Crystal  System  Functional  Remark  Result
amorphous 1:3:2 indium-gallium-zinc oxide  Zn atom (bonded to 4 O; 3.34 Å from the defect) at an O vacancy holding two H (charge 0; as two H on metals; the missing O was bonded to 2 Ga and 1 Zn; nearest metals Ga at 1.7 Å, Zn at 2.0 Å, Ga at 2.0 Å, Ga at 3.1 Å and In at 3.4 Å)  r2SCAN  such values missed their lab check; a learned potential made the glass; the sign means little, as η is near 1  ⁶⁷Zn quadrupole coupling constant (C_Q) -24.0 MHz; quadrupolar asymmetry 0.99
a-In-Zn-O (cation ratio In:Zn = 1:3)  Zn atom (bonded to 4 O; 3.70 Å from the defect) at an O vacancy (charge +2; the missing O was bonded to 4 Zn; nearest metals Zn at 2.4 Å, Zn at 2.5 Å, Zn at 2.5 Å, Zn at 2.6 Å and Zn at 2.8 Å)  HSE06 on r²SCAN geometries  such values missed their lab check; a learned potential made the glass  ⁶⁷Zn quadrupole coupling constant (C_Q) 16.6 MHz